First-principles data

ordered ZnSe0.5Te0.5 (space group P3m1, no. 156) by WC → effective mass of electrons 0.06 m₀
Cl6CuK2La (space group Fm-3m, no. 225), P = 2 GPa by DFT-PBEsol → lattice parameter a 10.20 Å, D_calc 3.092 g/cm^3, mean NN distance 2.675 Å
WSe2 (tungsten(IV) selenide), 2D sheet by DFT-PBEsol → theoretical direct band gap 1.688 eV
TiTe (space group F-43m) by DFT-PBEsol → net magnetic moment μ 1.00 μB/atom
Ni2Sn (space group P63/mmc, no. 194) by DFT-r2SCAN → D_calc 9.589 g/cm^3, mean NN distance 2.507 Å, lattice parameter a 4.249 Å, cell parameter along the c axis 5.229 Å, average distance from the Sn site to its 11 nearest neighbors 2.661 Å
La2O3 (lanthanum(III) oxide) (space group Pnma, no. 62) by PBE+D3(BJ) → theoretical direct band gap 2.684 eV; vs lab value: La2O3 (C-form, Ia-3): optical gap = 5.6 eV (film, onset of strong absorption, UV absorption edge)
CdI2-type nickel ditelluride, [0001] axis strained uniaxially by -2% by DFT-PBE → N(E) within ~0.2 eV of E_F 0.514 states/eV per atom, mean carrier speed at the Fermi energy 6.041 10⁵ m/s
GeHfO3 (space group Amm2, no. 38) by DFT-r2SCAN → E_f -2.62 eV/atom